Computed values

Crystal	Space group	Case	Method	Result	experimental value
Zr₃Co₄Zn	R3̄m	-	r²SCAN	crystal density 7.895 g/cm^3; average distance from each atom to its closest neighbor 2.644 Å; unit cell dimension a 4.394 Å; lattice parameter c 21.70 Å; avg. 1NN shell distance (Zr site) 2.836 Å	-
RuSn₄P₄	P1	-	r²SCAN	crystal density 5.836 g/cm^3; average distance from each atom to its closest neighbor 2.482 Å; unit cell dimension a 5.439 Å; unit-cell edge length b 6.162 Å; lattice parameter c 6.767 Å; ⟨dNN⟩ (Sn site, 4-fold coordination) 2.590 Å	-
CsIn₂ClBr₂	I4/mmm	-	r²SCAN	crystal density 3.983 g/cm^3; average distance from each atom to its closest neighbor 3.208 Å; unit cell dimension a 4.777 Å; lattice parameter c 20.38 Å; ⟨dNN⟩ (Cs site, 6-fold coordination) 3.474 Å	-
Mg₃Nb₂O₈	R3̄m	-	r²SCAN	crystal density 4.133 g/cm^3; average distance from each atom to its closest neighbor 1.907 Å; unit cell dimension a 6.089 Å; lattice parameter c 14.52 Å; ⟨dNN⟩ (Nb site, 4-fold coordination) 1.859 Å	-
MoSi₂	P4/mmm	-	r²SCAN	crystal density 5.328 g/cm^3; average distance from each atom to its closest neighbor 2.426 Å; unit cell dimension a 3.021 Å; lattice parameter c 5.194 Å; ⟨dNN⟩ (Mo site, 8-fold coordination) 2.564 Å	MoSi2 (I4/mmm): density = 6.3 g/cm³ (theoretical (full) density)
Ba₂VS₂Se₂	I4/mmm	-	r²SCAN	crystal density 4.971 g/cm^3; average distance from each atom to its closest neighbor 2.707 Å; unit cell dimension a 4.706 Å; lattice parameter c 16.52 Å; ⟨dNN⟩ (V site, 6-fold coordination) 2.456 Å	-
PdGa	Pnma	-	PBEsol	crystal density 9.793 g/cm^3; average distance from each atom to its closest neighbor 2.551 Å; unit cell dimension a 5.362 Å; unit-cell edge length b 4.212 Å; lattice parameter c 5.290 Å; ⟨dNN⟩ (Ga site, 6-fold coordination) 2.609 Å	-
YAgSeS	P3m1	1/1 superlattice	r²SCAN	crystal density 5.179 g/cm^3; average distance from each atom to its closest neighbor 2.653 Å; unit cell dimension a 4.093 Å; lattice parameter c 6.803 Å; average distance from S to its 4 nearest neighbors 2.681 Å; average distance from Se to its 4 nearest neighbors 2.756 Å	-
ZrPdGeSi	Pmn2₁	-	PBEsol	crystal density 7.696 g/cm^3; average distance from each atom to its closest neighbor 2.566 Å; unit cell dimension a 4.064 Å; unit-cell edge length b 5.917 Å; lattice parameter c 5.354 Å; ⟨dNN⟩ (Zr site, 10-fold coordination) 2.899 Å	-
Fe2Ni3Pt	P4/mmm	-	PBEsol	crystal density 11.51 g/cm^3; average distance from each atom to its closest neighbor 2.492 Å; unit cell dimension a 2.567 Å; lattice parameter c 10.56 Å; ⟨dNN⟩ (Pt site, 12-fold coordination) 2.611 Å	-
NaAlMo₂O₈	P3̄m1	-	HSE06	crystal density 3.607 g/cm^3; average distance from each atom to its closest neighbor 1.823 Å; unit cell dimension a 5.543 Å; lattice parameter c 6.400 Å; ⟨dNN⟩ (Na site, 12-fold coordination) 2.886 Å	NaAlMo2O8 (monoclinic, C2/c): density = 3.638 g/cm³ (theoretical density from crystal structure)
CrFe2Si	I4/mmm	-	PBEsol	crystal density 7.551 g/cm^3; average distance from each atom to its closest neighbor 2.395 Å; average distance from Cr to its 8 nearest neighbors 2.395 Å	-
HfScIn	P4/nmm	-	r²SCAN	crystal density 7.933 g/cm^3; average distance from each atom to its closest neighbor 3.024 Å; unit cell dimension a 4.252 Å; lattice parameter c 7.833 Å; ⟨dNN⟩ (Sc site, 9-fold coordination) 3.176 Å	-
Nb2Mo4RhPt	Pmmm	-	r²SCAN	crystal density 11.31 g/cm^3; average distance from each atom to its closest neighbor 2.567 Å; unit cell dimension a 5.012 Å; unit-cell edge length b 5.024 Å; lattice parameter c 5.058 Å; ⟨dNN⟩ (Rh site, 12-fold coordination) 2.806 Å	-
Ta₂W₂Ir	I4/mmm	-	r²SCAN	crystal density 18.68 g/cm^3; average distance from each atom to its closest neighbor 2.756 Å; unit cell dimension a 3.230 Å; lattice parameter c 15.71 Å; ⟨dNN⟩ (Ir site, 8-fold coordination) 2.761 Å	-
ZrSn₂S₆	R3̄	-	r2SCAN+D3(BJ)	crystal density 4.136 g/cm^3; average distance from each atom to its closest neighbor 2.568 Å; unit cell dimension a 6.368 Å; lattice parameter c 17.87 Å; ⟨dNN⟩ (S site, 3-fold coordination) 2.575 Å	-